Simulation summary

Within r²SCAN, MgMn2Hg2Te5 (Imm2) (remark: not the ground state) is found to have a hole effective mass m<sub>h</sub>* harmonically averaged over directions of 0.257 mₑ and a largest on-site spin moment of 4.567 Bohr magnetons.

Within GGA-PBEsol, the rubidium lutetium telluride RbLuTe<sub>2</sub> (P6<sub>3</sub>/mmc) is found to have a hole effective mass m<sub>h</sub>* harmonically averaged over directions of 0.342 mₑ, a shear modulus (VRH average) of 18.38 GPa, a Young's modulus E in the Hill approximation of 45.93 GPa, a c<sub>11</sub> of 53.64 GPa and a c<sub>12</sub> of 19.28 GPa.